Simulation summary

DFT-r2SCAN run on Pb2CdSnTe4 (Cccm), ε_[100] = +0.8%, uniaxial finished: longest Sn bond length in the first coordination shell = 3.196 Å, mean strain normal to the load axis = -0.244 %
DFT-r2SCAN run on Cu4Ag2PdIn3Sn2 (Pm), ε_[001] = +1%, uniaxial finished: longest Sn bond length in the first coordination shell = 3.283 Å, mean strain normal to the load axis = -0.392 %